First-principles data

According to r²SCAN+rVV10, the reaction HfCp(NMe2)3 → C11H22HfN3* + H* (by C-H scission; HfCp(NMe2)3 = (cyclopentadienyl)tris(dimethylamido)hafnium) at a full inhibitor layer of butylamine (bound by BuNH2 → C4H10N* + ½ H2; 2.5 per nm²), less one molecule per cell, on bare ruthenium(0001) (1.57 nm² periodic slab model) (remark: an unconfirmed saddle) has a reacting C-H distance at the transition state of 1.47 Å, a reacting H-Ru distance at the transition state of 1.68 Å and a reacting C-Ru distance at the transition state of 2.08 Å.
At the r²SCAN+rVV10 level, the reaction Ru(EtCp)2 → C14H17Ru* + H* (by C-H scission; Ru(EtCp)2 = bis(ethylcyclopentadienyl)ruthenium) at a full inhibitor layer of pyridine (bound by pyridine → C5H4N* + ½ H2; 4.7 per nm²), less one molecule per cell, on bare tungsten(110) (1.48 nm² periodic slab model) (remark: the inhibitors move aside, over an unknown barrier) shows a reacting C-H distance at the transition state of 1.53 Å, a reacting H-W distance at the transition state of 2.51 Å and a reacting C-W distance at the transition state of 2.41 Å.